## adsorbate-free Co(0001), O atom (bonded to 3 Co of the surface) of reacted N2O (split into N2 (on Co) and O (on Co)), coverage 1.19 per nm²
RPBE ΔSCF on r²SCAN+rVV10 geometries results
remark: other products may be lower
O 1s XPS peak position on a Fermi-referenced binding-energy scale calibrated with one measured line: 529.49 eV

## non-crystalline SiO2 carrying 4.1 Si-CH3 terminations per nm² of surface, surface O atom (bonded to 2 Si, and to Hf of the adsorbate; 1.5 Å below the adsorbate-free surface's top heavy atom; one of 2 alike) beside intact adsorbed HfCl4, coverage 0.69 per nm²
HSE06 ΔSCF on r²SCAN+rVV10 geometries results
remark: its lab check passed, but had no case like this; one small patch, and a learned potential made the glass; at best metastable, as a reacted form is lower
oxygen 1s ionisation energy referred to the adsorbate-free surface's vacuum level after calibration against a single measured line: 537.82 eV
O 1s BE shift from the substrate signal: 0.54 eV